Computed values

Formula  Space group  System  Method  Remark  ΔEf [eV]
HfLa₂O₅  Cmcm  neutral Hᵢ, 48-atom host supercell, chemical potentials taken from the elemental phases  r2SCAN+D3(BJ)  -  1.5
PdTi₄S₈  I-4m2  neutral V_S (3-fold site), 26-atom host supercell, chemical potentials taken from the elemental phases  optB88-vdW  doubtful: it includes the strain energy of another functional's geometry  2.6
Al₃InPAs₃  Pm  neutral V_As (site 1 of 6), 32-atom host supercell, chemical potentials taken from the elemental phases  rMS-RPBEl  doubtful: it includes the strain energy of another functional's geometry  3.0
CdHg2Zn3S6  P3m1  neutral Hg vacancy (site 1 of 2), 48-atom cell, from the pure elements  rev-vdW-DF2  doubtful: it includes the strain energy of another functional's geometry  1.5
Pt₃TeS₃Se₂  P3m1  neutral V_Te, 36-atom host supercell, chemical potentials taken from the elemental phases  rVV10  -  1.4
sodium hexatitanate  C2/m  neutral V_O (site 2 of 7), 42-atom host supercell, chemical potentials taken from the elemental phases  DFT-r2SCAN  -  5.9
Zn₂HgSeTe₂  I-4m2  neutral V_Zn, 30-atom host supercell, chemical potentials taken from the elemental phases  LAK  doubtful: it includes the strain energy of another functional's geometry  2.2
Al₃InAs₂Sb₂  Cmm2  neutral Sb_In, 32-atom host supercell, chemical potentials taken from the elemental phases  DFT-r2SCAN  -  1.9
Mg3Hf3Zr  P63/m  neutral Zr interstitial, 28-atom cell, from the pure elements  DFT-PBEsol  -  2.6
TiSnS4  P3m1  neutral S-on-Sn antisite (site 2 of 2), 36-atom cell, from the pure elements  HSE06+D3(BJ)  doubtful: it includes the strain energy of another functional's geometry  3.4
Al₆Ni₅Pt  Pmmm  neutral Oᵢ, 24-atom host supercell, chemical potentials taken from the elemental phases  SOGGA11  doubtful: it includes the strain energy of another functional's geometry  -0.3
Hg3Zn4S7  I-4m2  neutral Hg vacancy (site 1 of 2), 28-atom cell, from the pure elements  PET-OMat-S (machine-learned potential)  -  2.4
WTaSe₃Te  Imm2  neutral Se_Te, 24-atom host supercell, chemical potentials taken from the elemental phases  MACE-MPA-0 (machine-learned potential)  doubtful: it includes the strain energy of another functional's geometry  -0.7
Al₃MgSr  I-4m2  neutral V_Al (4-fold site), 45-atom host supercell, chemical potentials taken from the elemental phases  DFT-HSE06  doubtful: it includes the strain energy of another functional's geometry  2.2
Ni₅PtGeSi₅  Pm  neutral V_Ni (site 3 of 5), 24-atom host supercell, chemical potentials taken from the elemental phases  DFT-HSE06  doubtful: it includes the strain energy of another functional's geometry  1.9
WHfO₅  Pm  neutral V_O (site 5 of 10), 28-atom host supercell, chemical potentials taken from the elemental phases  AM05  doubtful: it includes the strain energy of another functional's geometry  4.0
GaInSe₂  P3m1  neutral V_Ga (site 2 of 2), 32-atom host supercell, chemical potentials taken from the elemental phases  rev-vdW-DF2  -  2.2
Pt₂Zr₂Sr  I4/mmm  neutral Ptᵢ, 25-atom host supercell, chemical potentials taken from the elemental phases  DFT (LDA)  doubtful: it includes the strain energy of another functional's geometry  -0.9
Sc₄As₂SeS  P2/m  neutral V_Sc (next to 3 As, 2 S and 1 Se), 32-atom host supercell, chemical potentials taken from the elemental phases  DFT (LDA)  doubtful: it includes the strain energy of another functional's geometry  2.9
MoNb₄Ge₃  C2/c  neutral Mo_Ge (next to 2 Ge and 8 Nb), 32-atom host supercell, chemical potentials taken from the elemental phases  DFT-HSE06  doubtful: it includes the strain energy of another functional's geometry  2.0
BiGaRbH  P3m1  neutral V_H, 36-atom host supercell, chemical potentials taken from the elemental phases  BEEF-vdW  doubtful: it includes the strain energy of another functional's geometry  0.5
GeSi₅  C2  neutral Si_Ge, Ge-rich environment, 48 atoms per supercell  SCAN  doubtful: it includes the strain energy of another functional's geometry  -0.1
YZr2Cu9  R-3m  neutral Cu vacancy (site 1 of 3), 36-atom cell, from the pure elements  DFT-r2SCAN  -  2.0
AlGa₃Ba₂  Fmmm  neutral Baᵢ, 24-atom host supercell, chemical potentials taken from the elemental phases  DFT-HSE06  doubtful: it includes the strain energy of another functional's geometry  1.8
CoPtGe2  P21/m  neutral Co-on-Pt antisite, 32-atom cell, from the pure elements  DFT (LDA)  doubtful: it includes the strain energy of another functional's geometry  0.8
SnCuBaSb  P2₁/m  neutral Cuᵢ, 32-atom host supercell, chemical potentials taken from the elemental phases  BEEF-vdW  doubtful: it includes the strain energy of another functional's geometry  1.0
RePuB₂  Pnma  neutral V_B, 32-atom host supercell, chemical potentials taken from the elemental phases  SevenNet-0 (machine-learned potential)  -  1.4
Fe4CoGe2  R-3m  neutral Ge vacancy, 28-atom cell, from the pure elements  DFT-PBEsol  -  1.9
TiSi₂NbC₄  P3m1  neutral V_Nb, 32-atom host supercell, chemical potentials taken from the elemental phases  DFT-PBEsol  -  4.2
CuNi₁₄Cr  P4/mmm  neutral Bᵢ, 32-atom host supercell, chemical potentials taken from the elemental phases  DFT-PBEsol  -  0.0
Ti₅NbSi₆  Immm  neutral Cᵢ, 24-atom host supercell, chemical potentials taken from the elemental phases  PET-MAD-S 1.6 (machine-learned potential)  -  1.2
NbTa₂Sb  P4₂/mmc  neutral Ta_Sb, 32-atom host supercell, chemical potentials taken from the elemental phases  PET-OMat-S (machine-learned potential)  -  0.4